[HfF(OH)2(H2O)4]⁺(aq), pentagonal bipyramidal, singlet by B3LYP-D4/C-PCM with no outer waters => Hf–F bond length 2.002 angstrom, length of the Hf–O(H) bond 2.008 angstrom, shortest Hf–OH2 bond length 2.282 angstrom, d_max(Hf–OH2) 2.341 angstrom
underdense amorphous InGaZnO4 of density 4.75 g/cm³, O atom (bonded to 2 In and 1 Ga; 3.16 Å from the defect) at an O vacancy (charge +2; the missing O was bonded to 1 In, 1 Ga and 1 Zn; nearest metals Zn at 1.9 Å, In at 2.2 Å, Ga at 2.5 Å, Ga at 3.2 Å and Ga at 3.3 Å) by HSE06 on r2SCAN geometries (remark: such values missed their lab check; a learned potential made the glass) => C_Q (e²qQ/h) of ¹⁷O 6.23 MHz
CH3F* → CH3* + F* on W(110) by harmonic transition-state theory on rev-vdW-DF2 (remark: this method missed its lab check on barriers) => log10 of the forward rate constant in s⁻¹ at 200 °C 5.9, log10 of the forward rate constant in s⁻¹ at 300 °C 7.2, log10 of the forward rate constant in s⁻¹ at 400 °C 8.2, log10 of the reverse reaction rate per site in s⁻¹ at unit coverages and 300 °C -11.9, log10 of the fraction of gas-phase collisions with the surface that lead to reaction at 300 °C -5.0
a-Si3N4 with an areal density of 4.3 per nm² for NH2 and 4.3 per nm² for NH, HfI4 adsorbed, 1.16 nm² cell by transition-state theory on optB88-vdW//r2SCAN+rVV10 (remark: not checked against measurements; includes a surface proton's move; one patch of a glass that a learned potential made; the slab has a lower form) => k_B T² d ln k_des/dT for molecular desorption at 250 °C 2.14 eV, log10 of the molecular desorption rate constant in s⁻¹ at 150 °C -7.1, log10 of the molecular desorption rate constant in s⁻¹ at 250 °C -2.2, log10 of the molecular desorption rate constant in s⁻¹ at 350 °C 1.1, log10 of the molecular desorption rate constant in s⁻¹ at 450 °C 3.5